Computed values

r²SCAN predicts that the point defect Va_O^{×} (site 1 of 4) in ordered PbHf0.5Ti0.5O3 (Cm) (30-atom simulation cell) has a max. displacement of host atoms of 0.458 Å.